r2SCAN+U+rVV10 gives Ni3Zn2O8 [P63mc, hexagonal] a bulk modulus B of 184 GPa.
DFT-r2SCAN gives HfW2O8 [P213] a bulk modulus B of 103 GPa. Experimentally, it has a bulk modulus of 69 GPa (α, 298 K).
r2SCAN+rVV10 predicts that GeIr2S3 [P21, monoclinic] has a bulk modulus B of 186 GPa.
DFT-r2SCAN predicts that Ir3V2MgSb3 [Imm2, orthorhombic] has a bulk modulus B of 162 GPa.
DFT-r2SCAN predicts that Ga2CuAsS2 [I-4m2, tetragonal] has a bulk modulus B of 80 GPa.
r2SCAN+rVV10 gives PtK2Te [P63/mmc, hexagonal] a bulk modulus B of 31 GPa.
r2SCAN+rVV10 gives BiSnMnBa [I4/mmm, tetragonal] a bulk modulus B of 38 GPa.
r2SCAN+rVV10 gives KSbS2 [C2/c, monoclinic] a bulk modulus B of 22 GPa.
r2SCAN+rVV10 gives Ge4SbTe4 [P3m1] a bulk modulus B of 36 GPa.
DFT-r2SCAN gives Pt2Cu5Ge [Pbam] a bulk modulus B of 182 GPa.
DFT-r2SCAN predicts that RhFeLiSi3 [P-3m1, trigonal] has a bulk modulus B of 130 GPa.
r2SCAN+U predicts that Pt3NiO4 [Cmmm, orthorhombic] has a bulk modulus B of 186 GPa.
DFT-r2SCAN predicts that La3Ge4Si2N11 [P4bm, tetragonal] has a bulk modulus B of 129 GPa.
DFT-r2SCAN predicts that Ir2NbB2 [R3m, rhombohedral] has a bulk modulus B of 263 GPa.
r2SCAN+rVV10 gives MgSb2Te4 [R-3m, rhombohedral] a bulk modulus B of 33 GPa.
r2SCAN+rVV10 predicts that Mg3ZnO8NH3 [P21, monoclinic] has a bulk modulus B of 64 GPa.